Calculated properties

Within DFT-r2SCAN, B6 O18 Sc1 Sr6 Y1 [#148] is found to have a net moment of 0.0 μB per atom.
Ga3 La1 O7 Sr1 [#35] was studied in DFT-r2SCAN, where its volume equals 14 Å³ per atom.
Within DFT-r2SCAN, O6 Pb1 Ti2 [#12] is found to have a binding energy of a hydrogen-like donor of 12.6 meV, an orbital radius of a hydrogen-like donor of 17.9 Å and a static permittivity that screens a point charge of 31.4.
Within r2SCAN+rVV10, a (010)-oriented surface of aluminium antimonate [#65] is found to have a semilocal electron affinity of 5.47 eV and a semilocal ionisation energy of 8.16 eV.
Within DFT-r2SCAN, Pt7 Sc1 [#225] is found to have a shear modulus of 71 GPa and a Young's modulus of 193 GPa.
The (001) surface of orthorhombic NiGe [Pnma] (no spin) was studied in DFT-r2SCAN, where its work function equals 4.5 eV.
Mg2 Ni1 O3 [#12] was studied in DFT-r2SCAN, where its shear modulus equals 124 GPa and its Young's modulus equals 304 GPa.
Within r2SCAN+rVV10, Ca9 O2 Sn3 [#164] is found to have a volume of 25 Å³ per atom.
Within r2SCAN, from the Fermi surface, Ir1 Mn2 [#63] is found to have a mean plasma frequency of 3.55 eV.
Within r2SCAN+U+rVV10, Ni(OH)F [R3m] is found to have a barrier to sliding of 4.90 meV/Å² and a barrier to sliding, at the harder gap if there are two of 4.90 meV/Å².
Within DFT-r2SCAN, a (001)-oriented surface of Ga9 Pt2 Y3 [#71] is found to have a work function of 3.9 eV.
brannerite-type magnesium metavanadate [#12] was studied in a search for hops corrected in HSE06 (with a learned potential, which alone relaxed some or all structures), where its migration barrier for interstitial H in all three directions, by HSE06 equals 0.916 eV.
Ge2 La1 Mg6 [#123] was studied in DFT-r2SCAN, where its net moment equals 0.0 μB per atom.
rhombohedral Sb2Te3 [R-3m] was studied in r2SCAN+rVV10, where its energy of formation equals -0.1 eV per atom. Measurements on Sb2Te3 (R-3m) find a formation enthalpy of -57 kJ/mol, or -0.118 eV/atom (trigonal).
Within DFT-r2SCAN, an isolated Sn solute atom in Co7 Ni2 [#162] is found to have a heat of solution of Sn of 0.60 eV, a heat of solution of Sn at saturation of 1.01 eV and a change of volume by one atom of Sn of 8.6 Å³.
Ir5ZnGa4 [P4/mmm] was studied in DFT-r2SCAN, where its density equals 15.76 g/cm³, its energy above competing phases equals 13 meV/atom, its cohesive energy equals 5.28 eV/atom and its states at Fermi level equals 0.15 per eV per atom.
In2AlSb3 [I-4m2] was studied in r2SCAN+rVV10, where its net moment equals 0.0 μB per atom.
Cu2 In2 S3 Se1 [#5] was studied in DFT-r2SCAN, where its bulk modulus equals 70 GPa.
Within DFT-r2SCAN, He(i) in Ga1 In1 O2 [#166] is found to have a binding energy of one added He atom of -2.18 eV, a volume that one added He atom takes up of 6.0 Å³ and a change of the cell's net moment with one He atom added of 0.00 μB.
Within r2SCAN+U, Mg1 O5 V2 [#63] is found to have a density of 3.39 g/cm³ and an energy above competing phases of 20 meV/atom.
Within DFT-HSE06, manganese fluosilicate [#148] is found to have an energy of formation of -3.2 eV per atom.
Nb1 Ni1 Te5 [#63] was studied in r2SCAN+rVV10, where its energy of formation equals -0.4 eV per atom.
Ge1 Ir4 [#65] was studied in DFT-r2SCAN, where its bulk modulus equals 261 GPa.
Within r2SCAN+rVV10, As1 Te3 Zr3 [#11] is found to have an elongation of the equilibrium shape of 1.44, a flatness of the equilibrium shape of 1.17, a share of the equilibrium shape on its main form of face of 40 %, a mean surface energy of the equilibrium shape of 0.52 J/m², a formation energy of a 5 nm particle of -1.021 eV per atom and a sphericity of the equilibrium shape of 0.83.